Computed values

When dicobalt hexacarbonyl tert-butylacetylene adsorbed on bare Co(0001) (molecularly adsorbed at 0.68 per nm²) is calculated with r2SCAN+rVV10, the shortest Co–Co adsorbate–surface bond is 2.42 Å, the shortest bond length between an C atom of the adsorbate and an Co atom of the surface is 1.95 Å, the shortest bond length between an O atom of the adsorbate and an Co atom of the surface is 2.13 Å, the shortest bond length between an H atom of the adsorbate and an Co atom of the surface is 1.62 Å, the maximum change in Co–C bond length upon adsorption is 0.320 Å and the largest-magnitude change in Co-Co bond length on adsorption (signed) is 0.180 Å.